Formula; Symmetry; System; Functional; Remark; Phonon-limited resistivity at 295 K (along a) [μΩ cm]; Phonon-limited resistivity at 295 K (along b) [μΩ cm]; Phonon-limited resistivity at 295 K (along c) [μΩ cm]; Phonon-limited resistivity at 295 K (from the conductivity's mean over directions) [μΩ cm]; Electron mean free path at 295 K, as ρλ over the phonon-limited resistivity [nm]
TiCu3; Pmmn; axes a < c < b; r²SCAN + Boltzmann transport with electron-phonon scattering; this method missed its lab check; 34.9; 19.5; 42.4; 29.0; 4.09